Calculated properties

crystal	case	method	remark	result
amorphous SiO2 with 4.1 OH per nm²	reaction O-H* + SiH2Me2 → O-SiHMe2* + H2 (first ligand exchange), 1.45 nm² cell	transition-state theory on HSE06-D3(BJ)//r2SCAN+rVV10 with a ωB97M-V cluster correction	r2SCAN+rVV10 missed its lab check on barriers; one patch of a glass that a learned potential made	log10 of the rate of crossing the barrier in s⁻¹ (from the gas at 1 Torr, per free site, 100 °C) -12.9; log10 of the rate of crossing the barrier in s⁻¹ (from the gas at 1 Torr, per free site, 200 °C) -9.9; log10 of the rate of crossing the barrier in s⁻¹ (from the gas at 1 Torr, per free site, 300 °C) -7.9; log10 of the rate of crossing the barrier in s⁻¹ (from the gas at 1 Torr, per free site, 400 °C) -6.5; log10 of the rate constant of crossing the barrier in s⁻¹ (from the adsorbed state, 100 °C) -10.6; log10 of the rate constant of crossing the barrier in s⁻¹ (from the adsorbed state, 200 °C) -5.8
H-covered Ge(110) surface, apart from the reacting sites	reaction Ge2H6(g) → Ge2H5* + H* (dissociative adsorption) at two bonded surface atoms (bare Ge and bare Ge), 1.36 nm² cell	transition-state theory on rev-vdW-DF2//r2SCAN+rVV10	r2SCAN+rVV10 missed its lab check on barriers	log10 of the rate of crossing the barrier in s⁻¹ (from the gas at 1 Torr, per free site, 300 °C) -2.5; log10 of the rate of crossing the barrier in s⁻¹ (from the gas at 1 Torr, per free site, 400 °C) -1.9; log10 of the rate of crossing the barrier in s⁻¹ (from the gas at 1 Torr, per free site, 500 °C) -1.4; log10 of the rate constant of crossing the barrier in s⁻¹ (from the adsorbed state, 300 °C) 5.6; log10 of the rate constant of crossing the barrier in s⁻¹ (from the adsorbed state, 400 °C) 6.6; log10 of the rate constant of crossing the barrier in s⁻¹ (from the adsorbed state, 500 °C) 7.3